Computed values

HSE gives H interstitial near the amorphous HfO2/amorphous InGaZnO4 interface (1.9 Å into the amorphous InGaZnO4 from interface 1, bonded to 1 O at charge +1, bonded to 1 O at charge -1, Fermi level at the VBM of amorphous InGaZnO4, against H2 molecules) (remark: one site in one model; the H stays a proton, with its electrons on the stack's own atoms; a charge may be bound only by the small cell; not checked against measurements) a formation energy (charge 0) of 0.45 eV. LAK on r2SCAN geometries gives an O atom (bonded to 3 In and 1 Ga; 2.88 Å from the defect) at an O vacancy (charge +2; the missing O was bonded to 3 In and 1 Zn; nearest metals In at 2.3 Å, In at 2.7 Å, Zn at 2.7 Å, In at 2.8 Å and In at 3.4 Å) in amorphous In-Ga-Zn oxide (In:Ga:Zn = 5:1:3) (remark: such values missed their lab check; a learned potential made the glass; includes a lasting rearrangement of the glass) a quadrupole coupling C_Q of ¹⁷O of -4.31 MHz. RPBE at r2SCAN's lattice predicts that a H_i-Y_Sn pair in α-stannous oxide (space group P4/nmm, tetragonal) (charge 0, C4v symmetry, local vibrational mode: the 2nd highest of 2, a bend or wag of H across its bond to Y, 2-fold degenerate) has a harmonic wavenumber of 587 cm-1. rev-vdW-DF2 predicts that the formation of one gas-phase Be2B4H16 molecule from 2 formula units of solid Be(BH4)2 (chain-type crystal, SG I41cd, 8 f.u./primitive cell) (remark: this method missed its lab check on differences between like compounds) has a change in zero-point energy on sublimation of -7.0 kJ/mol. RPBE predicts that the Ru adatom on Os2Al3-structured Ru2Al3(112) with mixed Al–Ru termination (lowest-energy termination, no surface reconstruction) (remark: the same calculation in r2SCAN missed its lab check on pure metals' adatoms; uses lower magnetic states in which it wasn't relaxed; this ideal face wouldn't be stable in equilibrium) has a migration barrier (along [-110]) of 1.23 eV and an activation energy of diffusion, formation plus migration (along [-110], stoichiometric crystal at 300 °C) of 2.19 eV. HSE06 (relaxed in HSE06) gives oxygen interstitial (O_i) in a-In-Ga-Zn-O with In:Ga:Zn = 2:1:3 (averaged across sites) (remark: a learned potential made the glass; not checked against measurements, and a related check on crystals missed; the RPA puts such levels lower in energy) a transition level below conduction band (0/-2) of 0.78 eV. r2SCAN-D4//ωB97X-D3(BJ) predicts that the gas-phase dissociative ionization e⁻ + Rh(iPr-amd) → Rh + iPr-amd⁺ (rearranged) + 2 e⁻ (iPr-amd: N,N'-diisopropylacetamidinato) (remark: not checked against measurements; a ground state's spin is unsure; an atom's spin-orbit lowering may be too small) has a thermochemical threshold energy at 0 K of 8.67 eV. LDA predicts that (Ca, Si) co-doped layered hexagonal Al0.67Sc0.33N with 4.17% Ca and 4.17% Si on the cation sites, layers held flat (stress-free, Al28Sc16Si2Ca2N48 SQS supercell, one configuration) (remark: the same calculation in HSE06 missed its lab check) has a calculated band gap (counting any defect levels) of 1.46 eV. r2SCAN-D4/SMD//B3LYP-D4 gives hydrolysis of the Si–O bond in the SiO2 cluster model Si(OH)3-OSiH3 by H2O in aqueous solution (in neat water with 4 additional explicit waters, associative route) (remark: this method missed its lab check) a Gibbs energy barrier at 25 °C (largest rise from the reactants or any minimum reached first) of 69.5 kJ/mol and a log10 of the Eyring rate per bond in s⁻¹ (25 °C, in pure water) of 0.6. transition-state theory on r2SCAN+rVV10 gives the reaction O-H* + TiCl4 → O-TiCl3* + HCl on a-TiO2 with a surface OH coverage of 4.1 per nm² (1.46 nm² slab cell, gas phase at 10 Pa) (remark: this method missed its lab check on sticking probabilities; a higher saddle may lie on the way; one patch of a glass that a learned potential made) a log10 of the reverse rate constant in s⁻¹ (250 °C) of 11.0 and a log10 of the reaction probability per collision (250 °C) of 0.0. r2SCAN+rVV10 predicts that polar orthorhombic (Pca21) HfO2 with Y on 6.25% of the cation sites and compensating vacancies on 1.56% of the O sites ((111) film, -3% biaxial strain, Hf30Y2O63 SQS cell, single domain, axis 1 = long axis, axis 3 ∥ P (fluorite reference)) (remark: not checked against measurements) has a piezoelectric constant d33,f of a clamped film (along its normal) of -3.76 pm/V. HSE06 + one-dimensional multiphonon theory gives interstitial Mo in monoclinic HfO2 (space group P21/c) (net spin 0 μB at charge 0 and 1 μB at charge -1, in a metastable form at charge 0) (remark: a lower electronic state was found; the carrier changes its orbital on the way; from an extrapolated curve; such values missed their lab check badly, and real capture can be far faster) a direct multiphonon capture cross-section at 300 K (electron capture at charge 0) of 8.4e-16 cm², a direct multiphonon capture cross-section at 150 K (electron capture at charge 0) of 4.1e-16 cm², a direct multiphonon capture cross-section at 450 K (electron capture at charge 0) of 1.1e-15 cm², a direct multiphonon capture coefficient at 300 K (electron capture at charge 0) of 7.9e-09 cm³/s and an activation energy of the capture cross-section near 300 K (electron capture at charge 0) of 0.02 eV.